- InF₃(011̄2)/MnF₂(101) stack: r2SCAN+rVV10 ideal work of separation (W_sep) 1.27 J/m², shortest film–substrate distance 2.02 angstrom, interface dipole barrier 2.46 eV
- bilayer with InSe on top of CdPSe₃: r2SCAN+rVV10 interface binding energy 11.89 meV/Å², d_int 3.523 angstrom, interfacial dipole step ΔV 0.041 eV
- NiSb₂(010)/TiO₂(101) [I4₁/amd] stack: r2SCAN+rVV10 (remark: this method failed a lab check: work of separation) ideal work of separation (W_sep) 0.42 J/m²
- CsPbF₃(100)/Ca₂ZnN₂(001) stack: r2SCAN+rVV10 ideal work of separation (W_sep) 1.18 J/m², shortest film–substrate distance 2.21 angstrom, interface dipole barrier 1.22 eV
- I4/mcm CuAl2(101) on Fm-3m ScN(100): r2SCAN+rVV10 with HSE06 band edges (remark: this method failed a lab check: a barrier's change between two metals on one substrate) n-type barrier height -0.20 eV, p-type barrier height 1.12 eV
- Pm-3m FeRh(110) on P63/mmc Al5C3N(0001): r2SCAN+rVV10 with HSE06 band edges (remark: this method failed a lab check: a barrier's change between two metals on one substrate) n-type barrier height 0.91 eV, p-type barrier height 1.39 eV
- InSb(110)/AgAlSe₂(101) stack: r2SCAN+rVV10 ideal work of separation (W_sep) 0.60 J/m², shortest film–substrate distance 2.63 angstrom, interface dipole barrier -0.54 eV
- ZrNi₃/Ga₂AsP(110) Schottky contact: r2SCAN with HSE06 band edges (remark: this method failed its lab check) n-type barrier height 1.02 eV, p-type barrier height 0.79 eV
- Sr(111) bonded to ζ-Fe2N-type Mo₂C(111): r2SCAN+rVV10 separation work 2.14 J/m², equilibrium wetting angle θ_eq 0 deg, metal–substrate distance 1.92 angstrom
- Au(001) bonded to Al-terminated 211 MAX-type Nb₂AlC(0001): r2SCAN+rVV10 (remark: this method failed its lab check) separation work 3.49 J/m², work of adhesion (limited to the metal's work of cohesion) 2.79 J/m², equilibrium wetting angle θ_eq 0 deg
- IrSi on Si(110), with segregated Zn: r2SCAN with HSE06 band edges (remark: this method failed its lab check) n-type barrier height 0.67 eV, p-type barrier height 0.45 eV
- Hf(0001)/Sb₂Te₃(0001) stack: r2SCAN+rVV10 shortest film–substrate distance 2.79 angstrom, interface dipole barrier -0.01 eV
- V(110)/1L MoS₂: r2SCAN+rVV10 with HSE06 band edges (remark: the sheet didn't stay whole; this method failed a lab check: a barrier's change between two contacts, against spectra) n-type barrier height 0.902 eV, p-type barrier height 1.175 eV
- Fe/CdS(0001) Schottky contact: r2SCAN with HSE06 band edges (remark: this method failed a lab check: a barrier's change between two contacts on one III–V crystal; this method failed a lab check: a barrier's change between two nitrides or other such compounds on Si or Ge) n-type barrier height 0.18 eV, p-type barrier height 1.99 eV
- Zn(0001) bonded to SiO₂(0001) (quartz type): r2SCAN+rVV10 (remark: this method failed a lab check: a work of adhesion's change between two substrates) separation work 0.26 J/m², work of adhesion (limited to the metal's work of cohesion) 0.26 J/m², equilibrium wetting angle θ_eq 124 deg
- MgSiN₂(100)/SrAu₂O₄(100) stack: r2SCAN+rVV10 ideal work of separation (W_sep) 3.18 J/m², shortest film–substrate distance 1.47 angstrom, interface dipole barrier 0.23 eV